[DFT (r2SCAN)] tetragonal Be2SbI (I-42d): bulk modulus = 40 GPa
[DFT (r2SCAN)] monoclinic Ga3Ni2 (Cm): bulk modulus = 134 GPa
[DFT (r2SCAN)] hexagonal Nb2TaN3 (P-6): bulk modulus = 310 GPa
[DFT (r2SCAN)] CsPt2Zn3 (Cmcm): bulk modulus = 70 GPa
[DFT (r2SCAN)] Zr2W3Re (R-3m): bulk modulus = 235 GPa
[r²SCAN+U+rVV10] TlFe(CO3)(SeO3) (R-3): bulk modulus = 51 GPa
[DFT (PBEsol)] tetragonal Ru2LaGe2 (I4/mmm): bulk modulus = 132 GPa
[r²SCAN+U] triclinic Ca4Ni3VP8O28 (P1): bulk modulus = 88 GPa